compound, system, theory, remark, "Al 2p core-electron binding energy shift (ΔCEBE), zeroed at the interior average of the amorphous Al₂O₃ film without the defect [eV]", Al 2p initial-state shift with respect to the average binding energy in the interior of the amorphous Al₂O₃ without the defect [eV], "final-state term in ΔEB(Al 2p), taking the interior mean of the defect-free amorphous Al₂O₃ as zero [eV]"
Al₂O₃/In₀.₅Ga₀.₅As(110) stack, Al atom (bonded to 1 F at 1.74 Å and 4 O at 1.82 to 1.89 Å; bonded to the added F; 2.4 Å into the amorphous Al2O3 from the interface) at an As dangling bond (backed by two Ga and one In) with added F (charge 0; 0.3 Å into the amorphous Al2O3 from the interface) in a stack, PBEsol ΔSCF on HSE06 geometries, atoms' shifts narrowly missed their lab check; one small model of the interface; the alloy is an ordered stand-in; the passivant doesn't stay bonded at the defect; the defect has rebonded away from its first site; the frozen core made Al's shifts 12% off in test molecules, -0.61, -0.64, 0.03